{"formula": "Si: silicon with 1 B and 1 C added, in charge state +1, structure 4bbdd0", "xc": "r2SCAN", "E − E_initial [eV]": -0.46}
{"formula": "BaIrP", "sg": "P2_13", "case": "(110) slab", "xc": "PBE", "surface energy per unit area [J/m^2]": 0.8}
{"formula": "ZB-SiC of thickness 10 µm with 2 × 10¹⁶ dopants per cm³", "xc": "PBEsol", "excess energy over the binary phases [meV/atom]": 0.0}
{"formula": "WNiSi", "sg": "Cmcm", "case": "hydrogen in an interstitial position (H_i)", "xc": "r2SCAN", "single-atom hydrogen binding energy in the host [eV]": -0.85, "effective volume of one added hydrogen atom [Å^3]": 3.0, "H-induced change in net cell magnetic moment (one atom added) [μ_B]": 0.00}